Calculated properties

DFT-r2SCAN gives the NiRhP (111) surface (space group P4/nmm, no. 129) (P termination above Rh) an outward relaxation of surface P atoms relative to the slab center of -0.15 angstrom. DFT-r2SCAN gives the (001) surface of YRuSi (space group Pnma) (ending in Y over Si) an outward relaxation of surface Y atoms relative to the slab center of -0.03 angstrom. DFT-r2SCAN predicts that the (110) surface of rutile CrO2 (space group P42/mnm) (ending in O over Cr2O2) has an outward relaxation of surface O atoms relative to the slab center of 0.00 angstrom. DFT-r2SCAN gives the AuSnIrS3 (001) surface (space group Cmcm, no. 63) (half a layer of AuSnS termination above S) an outward relaxation of surface Au atoms relative to the slab center of -0.58 angstrom, an outward relaxation of surface Sn atoms relative to the slab center of -0.34 angstrom and an outward relaxation of surface S atoms relative to the slab center of 0.02 angstrom. DFT-r2SCAN predicts that the CaBe2Ge2-type HoIr2Si2 (101) surface (half a layer of Ho termination above IrSi) has an outward relaxation of surface Ho atoms relative to the slab center of -0.35 angstrom. DFT-r2SCAN predicts that the (001) surface of Ba8Al10O5(BO3)12 (space group P-1) (ending in 2 Ba over O6B) has an outward relaxation of surface Ba atoms relative to the slab center of -0.28 angstrom. DFT-r2SCAN gives the TbAl4 (001) surface (space group Imma, no. 74) (2 Al termination above TbAl) an outward relaxation of surface Al atoms relative to the slab center of -0.01 angstrom. DFT-r2SCAN predicts that the CaLa4Si3O13 (10-10) surface (space group P6_3, no. 173) (O termination above O and SiO) has an outward relaxation of surface O atoms relative to the slab center of -0.26 angstrom. r²SCAN+U gives the Rb2NaCoF6 (110) surface (space group Immm, no. 71) (half a layer of Rb termination above F) an outward relaxation of surface Rb atoms relative to the slab center of -0.22 angstrom. DFT-r2SCAN predicts that the KY2CuS4 (130) surface (space group Cmcm, no. 63) (half a layer of Cu termination above K) has an outward relaxation of surface Cu atoms relative to the slab center of -0.52 angstrom. r²SCAN+rVV10 gives the (100) surface of orthorhombic GeS2 (space group Fdd2) (ending in half a plane of Ge over S) an outward relaxation of surface Ge atoms relative to the slab center of -1.07 angstrom. DFT-r2SCAN predicts that the (001) surface of Ni3Sn2 (space group Pnma) (ending in Sn over 3 Ni) has an outward relaxation of surface Sn atoms relative to the slab center of 0.04 angstrom. r²SCAN+rVV10 gives the (0001) surface of Mg2Ga2Se3S2 (space group P-3m1) (ending in Se over Ga) an outward relaxation of surface Se atoms relative to the slab center of 0.00 angstrom. DFT-r2SCAN predicts that the TlF3 (031) surface (space group Pnma, no. 62) (0.5 F (out of 2 F) termination above half a layer of F, 0.5 F (out of 2 F), half a layer of Tl, half a layer of Tl, 1.5 F (out of 2 F), half a layer of F, F, 1.5 F (out of 2 F) and Tl) has an outward relaxation of surface F atoms relative to the slab center of -0.09 angstrom. r²SCAN+rVV10 predicts that the HfSe3 (100) surface (space group P2_1/m, no. 11) (Se termination above Se and Hf) has an outward relaxation of surface Se atoms relative to the slab center of 0.15 angstrom. r²SCAN+rVV10 predicts that the β-AuSe (001) surface (half a layer of Au termination above Se) has an outward relaxation of surface Au atoms relative to the slab center of -1.10 angstrom.